Calculated properties

Calculations on a sheet of NbSe2 (-0.75% biaxial strain in its plane) with DFT-PBE (remark: without LO-TO splitting) yield a highest Γ-point phonon frequency of 290 cm^-1. With PBE0, we obtain for ordered Mg₀.₅Zn₀.₅Te (P3m1, no. 156) a theoretical energy band gap of 2.93 eV.